DFT results

crystal & space group & functional & Tc within anisotropic Migdal-Eliashberg theory at the r2SCAN level [K] \\
\hline
Lu$_2$RuZn & Fm-3m & anisotropic Eliashberg theory in r2SCAN & 0.0 \\